{"formula": "HfZrTi2V2Ru2", "sg": "P-4m2", "xc": "DFT-PBEsol", "volume [Å³ per atom]": 15.8}
{"formula": "monoclinic ZrPtS3Se", "sg": "Pm, No. 6", "xc": "r2SCAN+rVV10", "hole mass (harmonic mean over directions) [m_e]": 1.005, "median energy of the optical transitions [eV]": 3.451}